{"compound": "Cu (100)/Ca3Ti2O7 (100)", "method": "r2SCAN+rVV10", "shortest interatomic distance across the interface [Å]": 2.03, "interface dipole barrier [eV]": 2.50}
{"compound": "Im-3m Mo(110) on F-43m AlSb(110)", "method": "r2SCAN+rVV10", "shortest interatomic distance across the interface [Å]": 2.58, "interface dipole barrier [eV]": 0.628}
{"compound": "WSi2 (110)/hexagonal MoTe2 (0001), lattice match 2", "method": "r2SCAN+rVV10", "shortest interatomic distance across the interface [Å]": 2.80, "interface dipole barrier [eV]": 0.121}
{"compound": "ZrSi2 (001)/SrGa4O7 (100), lattice match 2", "method": "r2SCAN+rVV10", "shortest interatomic distance across the interface [Å]": 1.82, "interface dipole barrier [eV]": -0.833}
{"compound": "LiGa (111)/BiGaO3 (001)", "method": "r2SCAN+rVV10", "shortest interatomic distance across the interface [Å]": 1.79, "interface dipole barrier [eV]": -1.29}
{"compound": "Ti3Al (10-10)/monoclinic Al2O3 (100)", "method": "r2SCAN+rVV10", "shortest interatomic distance across the interface [Å]": 2.07, "interface dipole barrier [eV]": 0.268}
{"compound": "LiGa (110)/Na2Te (111), lattice match 2", "method": "r2SCAN+rVV10", "shortest interatomic distance across the interface [Å]": 2.61, "interface dipole barrier [eV]": 1.25}
{"compound": "Co2AlSi2 (11-20)/monoclinic ZrO2 (11-1)", "method": "r2SCAN+rVV10", "shortest interatomic distance across the interface [Å]": 1.77, "interface dipole barrier [eV]": 1.06}